Simulation summary

crystal & theory & remark & distance to the nearest Cu atom (at the easiest hop's saddle) [Å] & height above the clean surface's outermost atom (at the easiest hop's saddle) [Å] & Bader charge (at the easiest hop's saddle) [e] & magnitude of its Hirshfeld spin moment (at the easiest hop's saddle) [μB] \\
\hline
a single Co adatom on Cu(100) with Au in a quarter of its top layer & r²SCAN+rVV10 & the added element's arrangement is assumed & 2.29 & 1.77 & 0.28 & 2.20 \\